Calculations on the initial uptake of tetraisopropoxohafnium with no inhibitor on TiN(111) bearing a full monolayer of O on the next N sites, one third of them capped with H, vs. amorphous SiO2 at 4.1 OH/nm² (at 10 Pa precursor) with transition-state theory on rev-vdW-DF2//r2SCAN+rVV10 (no better than guessing on published processes) (remark: this method missed its lab check on sticking probabilities; first steps on ideal surfaces, not a film's selectivity; one patch of a glass that a learned potential made; the slab has a lower form; this approach missed its lab check on selectivity; uptake on oxidised TiN may be too high) yield an orders of magnitude in uptake-rate ratio, oxidized TiN over SiO2, at 150 °C of 0.0, an orders of magnitude in uptake-rate ratio, oxidized TiN over SiO2, at 250 °C of 0.0 and an orders of magnitude in uptake-rate ratio, oxidized TiN over SiO2, at 350 °C of 0.2. Calculations on the reaction CH3O3S* → CH3O2S* + O* at a full inhibitor layer of methanesulfonic acid (bound by MeSO3H → CH3SO3* + ½ H2; 5.9 per nm²) on bare Mo(110) (1.54 nm² cell) with transition-state theory on r2SCAN+rVV10 (remark: this method missed its lab check on layers' densities and losses; faster ways of decomposing weren't searched; the product can fall back, so it assumes a further step that takes 1 s; the products may lie far above their lowest places; with estimated vibrations) yield a log10 of the site-normalized net reaction rate in s⁻¹ at 150 °C, with competing channels neglected of -5.5, a log10 of the site-normalized net reaction rate in s⁻¹ at 250 °C, with competing channels neglected of -4.4, a log10 of the site-normalized net reaction rate in s⁻¹ at 350 °C, with competing channels neglected of -3.7 and a log10 of the site-normalized net reaction rate in s⁻¹ at 450 °C, with competing channels neglected of -3.2.